DFT results

crystal & symmetry & system & theory & remark & result \\
\hline
Si(100)-(2×1) with one OH and one H coadsorbed on each dimer in a non-alternating arrangement along the row & - & Si atom (in SiH3; bonded to 3 H, and to O of the surface) of reacted Si2H6 (split into SiH3 (on Si) and H4OSi (with OH from the slab, with no bond to the surface)), coverage 0.85 per nm² & r2SCAN on r2SCAN+rVV10 geometries & other products may be lower & Bader effective charge of silicon in the ground state 2.76 e; Bader charge on core-ionised Si, counting the hole's positive charge 2.23 e; Bader electrons gained by the adsorbate upon core-hole creation (overestimates the charge transfer) 0.37 \\
alpha-quartz SiO2 & P3221 & Ge on Si's site next to interstitial K, charge +1 & r2SCAN & - & net atomic charge from Bader analysis for one Si atom 4.4 Å from the center of the defect 3.26 e \\